formula & system & method & total spin population on the C atoms [electrons] & total spin population on the Ga atoms [electrons] & total spin population on the Si atoms [electrons] \\
\hline
diamond cubic Si & complex formed by an interstitial C atom and a Ga substitutional, q = 0, S = 1/2, approximately C_2v symmetry & HSE06 & 0.62 & 0.00 & 0.39 \\